Calculated properties

When HfPdGe [#216] is calculated with DFT (LDA), the theoretical band gap is 0.58 eV.
We ran PBEsol+D3(BJ) on MgGa2SeS2Te [#1] (remark: doubtful: it includes the strain energy of another functional's geometry) and found that its formation energy is -0.75 eV/atom.
When HfZrSe3Te [#156] is calculated with r2SCAN+D3(BJ), the density of states within about 0.2 eV of the Fermi level is 0.150 states/eV per atom.
When TiMo2SiC2 [#194] is calculated with DFT-r2SCAN, the volume is 11.7 Å³/atom.
When Ti2ZnN MAX phase (+2% (0001) biaxial strain) is calculated with DFT-HSE06, the theoretical band gap is 0.00 eV.
When Ga4AlP4Sb [#44] (-2% (001) biaxial strain) is calculated with DFT (LDA), the volume is 20.7 Å³/atom.
We ran N12 on TaNb3B2C2 [#8] and found that its volume is 10.7 Å³/atom.
When KIBr2 [#194] is calculated with DFT-PBEsol, the formation energy is -1.09 eV/atom.
We ran DFT-PBEsol on Rb2Na2MgZn3As4 [#42] (at 3 GPa) (remark: without LO-TO splitting) and found that its highest zone-center phonon frequency is 312 cm-1.
We ran DFT-r2SCAN on CoAs2 [P21/c] (-0.5% uniaxial strain along [010]) and found that its longest distance from Co to its first shell of neighbours is 2.398 Å and its mean transverse strain is 0.081 %.
When ordered Si0.5Ge0.5 [#4] (-1% uniaxial deformation along [100]) is calculated with DFT-PBEsol, the energy relative to the unstrained cell is 1.023 meV/atom and the uniaxial stress, positive in tension is -1.732 GPa.
We ran DFT-PBEsol on Li2AgPSeS3 [Cm] and found that its bulk modulus is 41 GPa.